First-principles data

Sb5Ga2P6As (R3m) by HSE (remark: doubtful: it includes the strain energy of another functional's geometry) → ΔH<sub>f</sub> 0.09 eV/atom
monoclinic Al4GaInSb4P2 (Cm) by LDA → ΔH<sub>f</sub> -0.20 eV/atom
ZnNi<sub>5</sub> (R32) by PET-OMat-S (machine-learned potential) → ΔH<sub>f</sub> -0.05 eV/atom
Sn3SeTe2 (P-3m1), P3m1 order with 17% unlike pairs by PET-OMat-S (machine-learned potential) → ΔH<sub>f</sub> -0.34 eV/atom